First-principles data

amorphous SiO2 surface with an OH density of 4.1 nm⁻², RuO4 adsorbed on a full inhibitor layer of butylphosphonic acid (bound by BuPO3H2 + OH* → PC4H10O3* + H2O; 3.4 per nm²), less one molecule per cell,, surface cell area 1.45 nm², p = 10 Pa by transition-state theory on optB88-vdW//r2SCAN+rVV10 (remark: not checked against measurements; one patch of a glass that a learned potential made; the slab has a lower form; with estimated vibrations) → log10 of the equilibrium fractional coverage of the molecular (non-dissociated) precursor state at 250 °C, ignoring its reactions -4.7